Within transition-state theory on ωB97M-V//PBE0-D3(BJ), the gas-phase reaction Ge(NEt2)4 + NH3 → Ge(NH2)(NEt2)3 + HNEt2 (remark: not checked against measurements; the barrier from the reactants' complex may be much higher) is found to have a log10 of the rate per molecule in s⁻¹ under 100 Pa of the co-reactant (200 °C) of -14.9, a log10 of the rate per molecule in s⁻¹ under 100 Pa of the co-reactant (300 °C) of -12.0 and a log10 of the rate per molecule in s⁻¹ under 100 Pa of the co-reactant (400 °C) of -9.9.
Al(C2H5)F2(a) → AlF2(a) + C2H5(a), IrAl(110), Al/Ir termination was studied in harmonic transition-state theory on r2SCAN+rVV10//rev-vdW-DF2 (remark: the same calculation in rev-vdW-DF2 missed its lab check on barriers; the saddle has no imaginary mode on a rigid slab; an earlier saddle may be higher), where its log10 of the forward rate constant in s⁻¹ (200 °C) equals 11.7, its log10 of the forward rate constant in s⁻¹ (300 °C) equals 11.8, its log10 of the forward rate constant in s⁻¹ (400 °C) equals 11.9, its log10 of the backward rate constant in s⁻¹ (300 °C, per site at unit coverages) equals 9.3 and its log10 of the reaction probability per collision from the gas (300 °C) equals 0.0.
Within rev-vdW-DF2, SiF2* → SiF* + F* on Ru(0001) (remark: this method missed its lab check) is found to have an activation barrier from the adsorbed reactant of 0.99 eV and an energy of the transition state relative to the gas-phase reactant of -1.77 eV.
CaCu4In (space group F-43m) (single-crystalline, specularity parameter p = 0, average over crystal orientations) was studied in PBEsol + a Boltzmann size-effect model (remark: not checked against measurements; its bulk resistivity comes from a calculation that missed its lab check), where its thin-film resistivity at 295 K (5 nm thick) equals 25.1 μΩ cm, its thin-film resistivity at 295 K (10 nm thick) equals 19.3 μΩ cm, its thin-film resistivity at 295 K (20 nm thick) equals 16.2 μΩ cm and its thin-film resistivity at 295 K (50 nm thick) equals 14.4 μΩ cm.
Within DD-RSH-CAM, F replacing O (FO) in argutite (GeO2) (remark: a further charge may be stable; this method missed its lab check) is found to have a highest stable charge of 1 e and a lowest stable charge of 0.00 e.
the elementary step CH2CN* + * → CHCN* + H* on CoSi2(111) with Si termination was studied in rev-vdW-DF2 (remark: this method missed its lab check), where its activation barrier from the adsorbed reactant equals 1.02 eV.
Within r2SCAN+rVV10, GaMe3 adsorbed on α-cristobalite SiO2(101) with 4.9 F per nm² (non-dissociative adsorption, θ = 0.61 nm⁻²) is found to have a shortest nonbonded distance from adsorbate Ga to surface F of 2.55 Å and a largest change in Ga-C bond length on adsorption of 0.010 Å.
Within PBE0-D3(BJ), gaseous BEt is found to have a B-C distance (centre to ligand) of 1.533 Å, an intrinsic atomic orbital charge on the central B of 0.10 e and a Bader charge on the central B of 0.73 e.
Within r2SCAN with semicore states, the 96 O atoms in amorphous In-Ga-Zn oxide (In:Ga:Zn = 1:3:2) (defect-free, quenched sample 1) (remark: such values missed their lab check; a learned potential made the glass) is found to have a mean size of the quadrupole coupling C_Q of ¹⁷O (over all) of 4.26 MHz, a mean size of the quadrupole coupling C_Q of ¹⁷O (over the 68 bonded to 3 metals) of 4.89 MHz and a mean size of the quadrupole coupling C_Q of ¹⁷O (over the 28 bonded to 4 metals) of 2.71 MHz.
MoCp(CO)2(NO) adsorbed on Mo(321) precovered with 1.8 (Cp) per nm² (1.67 nm² surface supercell) was studied in RPBE//rev-vdW-DF2 (remark: the same calculation in rev-vdW-DF2 missed its lab check on clean surfaces; an adsorbed state may be short-lived; it may split as it lands), where its change in adsorption energy from the clean surface (positive if weaker) equals 1.11 eV.
polar orthorhombic (Pca21) HfO2 with Mg on 3.12% of the cation sites and compensating vacancies on 1.56% of the O sites ((111) film at 0% biaxial strain, one quasi-random Hf31MgO63 cell) was studied in DFT-LDA (remark: not checked against measurements), where its lattice constant a equals 5.176 Å, its lattice constant b equals 4.982 Å and its lattice constant c equals 5.006 Å.
An In atom (neighbours O at 2.08, 2.16, 2.20, 2.25, 2.26 and 2.30 Å; nearest metal In at 3.09 Å; 4.39 Å from the defect) at an O vacancy holding two H (charge +1; as H2; the missing O was bonded to 2 In, 1 Ga and 1 Zn; nearest metals Ga at 2.0 Å, Zn at 2.6 Å, In at 2.8 Å, In at 3.1 Å and In at 3.6 Å) in amorphous 3:2:1 indium-gallium-zinc oxide was studied in HSE06 on r2SCAN geometries (remark: a learned potential made the glass; it may ionize in a larger cell; this form is never the stable one in HSE06), where its net s spin on the atom (in its PAW sphere) equals 0.002 electrons, its net p spin on the atom (in its PAW sphere) equals 0.001 electrons and its net d spin on the atom (in its PAW sphere) equals 0.001 electrons.
A native Si interstitial (Si_{i}) in zinc blende GeSi (an ordered alloy, charge -1, spin 1/2, about C1 symmetry, nucleus: Si with 4 Si at 2.35 to 2.46 Å and 1 Ge at 2.53 Å, part of the defect, 2.53 Å from the atom with the most spin) was studied in PBEsol on HSE06 geometries (remark: the state is in doubt; probably depends on the cell's size; the isotropic part lacks core polarization), where its isotropic ²⁹Si hyperfine coupling a equals 10.5 MHz and its axial ²⁹Si hyperfine coupling b (A∥ = a + 2b) equals 0.44 MHz.
Within ωB97X-D3(BJ), gaseous MgCl⁺ (singlet, cation of: magnesium monochloride) is found to have a zero-point energy of 0.035 eV and a harmonic wavenumber of 570 cm-1.
Within RPBE//rev-vdW-DF2, the reaction Si2H6* → SiH3SiH2* + H* on Ni/Si-terminated NiSi(111) precovered with 2.6 Si per nm² (1.16 nm² cell) (remark: not checked against measurements) is found to have a reaction energy (each species adsorbed separately) of -0.80 eV.
HBr-mediated Ga–N bond scission in the GaN model cluster Ga(OH)2(H2O)-NHGa(OH)2(H2O) in water (reactants plus 3 explicit H2O, preformed etchant complex conc. 1 M, incoming group attaches to the metal first) was studied in ωB97M-V/SMD//B3LYP-D4 (remark: this method missed its lab check; the metal has fewer neighbors than in many solids, so may react far more easily than its film; the metal may hold too few waters; ωB97M-V's barriers on metals are below measured ones; forms with a further bridge, which can be much lower, were left out), where its gas-phase electronic part of the Gibbs energy barrier at 25 °C equals 64.8 kJ/mol, its continuum solvation part of the Gibbs energy barrier at 25 °C equals -5.1 kJ/mol, its zero-point part of the Gibbs energy barrier at 25 °C equals -5.7 kJ/mol, its thermal enthalpy part of the Gibbs energy barrier at 25 °C equals -1.8 kJ/mol and its entropic (-TΔS) part of the Gibbs energy barrier at 25 °C equals 4.5 kJ/mol.
Within scalar-relativistic ωB97M-V, a free pair of neutral iron and iridium atoms (lowest electronic state found, relative to the separated-atom limit) (remark: not checked against measurements; lacks spin-orbit coupling, which matters here) is found to have an interaction energy (1 Å apart) of 138.5 eV, an interaction energy (1.1 Å apart) of 81.84 eV, an interaction energy (1.2 Å apart) of 47.99 eV, an interaction energy (1.3 Å apart) of 27.93 eV, an interaction energy (1.4 Å apart) of 16.18 eV and an interaction energy (1.5 Å apart) of 9.421 eV.
Within HSE06-D3(BJ)//r2SCAN+rVV10, the reaction O-H* + SiMe2(C2H4CF3)(NMe2) → O-SiMe2(C2H4CF3)* + HNMe2 (SiMe2(C2H4CF3)(NMe2) = (dimethylamino)dimethyl(3,3,3-trifluoropropyl)silane) on amorphous Al2O3 with 7.2 OH per nm² (1.11 nm² cell) (remark: r2SCAN+rVV10 missed its lab check on barriers; a higher saddle may lie on the way; one patch of a glass that a learned potential made; the saddle covers only part of the step; the slab has a lower form) is found to have an activation barrier (from the adsorbed state) of 0.81 eV and a transition-state energy (relative to the separated reactants) of -0.54 eV.
Within r2SCAN+rVV10, the reaction Ga(CH3)3(g) → Ga(CH3)2* + CH3* (dissociative adsorption) at two top atoms that surface each other across a trough (bare Si and bare Si) on Si(110) surface with its remaining dangling bonds terminated by H (surface cell area 1.25 nm²) (remark: not checked against measurements) is found to have an adsorption energy before reaction (negative if bound) of -0.44 eV and a reaction energy (from the separated reactants to the product) of -2.86 eV.
Within DLPNO-CCSD(T)/CBS//B3LYP-D4 plus ωB97M-V/SMD solvation, the attack of H3PO4(aq) that breaks the Si–N bond of Si(NH2)2F-NHSiH3 (a cluster representing silicon nitride) (no further explicit waters, etchant at 1 mol/L, an alternative to the lowest path found, associative path) (remark: this method missed its lab check; ωB97M-V's Si-N barriers are far below those from measured etch rates) is found to have a Gibbs energy barrier at 25 °C (largest rise from the reactants or any minimum reached first) of 54.0 kJ/mol.
Within one-shot HSE06 on r2SCAN+rVV10 orbitals and geometries, an isolated slab with 5 metal-atom layers built from bulk P21/c ZrO2 in the (-111) orientation (1 HCl adsorbed on each surface per 44 Å² cell) (remark: this method missed its lab check; sensitive to the arrangement of H; the k-mesh can miss a band edge) is found to have an ionisation energy (from the bulk band edge, mean of both faces) of 8.08 eV.
A Ga atom (bonded to 4 O; 2.64 Å from the defect) at interstitial H (charge -1; as a hydroxyl; nearest metals In at 2.6 Å, In at 2.6 Å, Ga at 2.6 Å, In at 3.0 Å and In at 3.1 Å) in amorphous 2:1:1 indium-gallium-zinc oxide was studied in r²SCAN (remark: not checked against measurements; a learned potential made the glass; it may ionize in a larger cell; metals trap two of the electrons, and in HSE06 such forms are almost never as stable as charge +1; includes a lasting rearrangement of the glass; without the cell's charged background, about 0.2 eV higher per unit of positive charge; with the core hole its sign may differ), where its initial-state Ga 1s binding-energy shift (relative to its element's mean in the defect-free film) equals -0.05 eV and its initial-state Ga 1s binding-energy shift (relative to the same atom without the defect) equals -0.01 eV.
Within LC-ωPBE-D3(BJ)/SMD//B3LYP-D4 with no outer waters, the reaction [Ru(H2O)6]³⁺ + C3H6NO2⁻ ⇌ [Ru(C3H6NO2)(H2O)4]²⁺ + 2 H2O in aqueous solution (ligand, in any protonation state: β-alaninate) (remark: the same calculation in ωB97M-V/SMD missed its lab check; the method's mean absolute error on like measurements is 8.8 log units) is found to have a log10 of the binding constant at 25 °C of 30.8.
one added water molecule (whole or as two hydroxyls) in amorphous In-Zn oxide (In:Zn = 1:5) (at a site beside a void where it rests at charge 0 as two hydroxyls, with O bonded to Zn at 1.94 Å, Zn at 2.08 Å, Zn at 2.12 Å, and O bonded to Zn at 1.95 Å, Zn at 1.99 Å, Zn at 2.44 Å, Fermi level at the conduction band minimum, against water vapour) was studied in HSE06 (relaxed in HSE06) (remark: a learned potential made the glass; not checked against measurements, and a related check on crystals missed; without dispersion; one site in one model; includes a lasting rearrangement of the glass), where its formation energy (charge 0) equals -1.14 eV.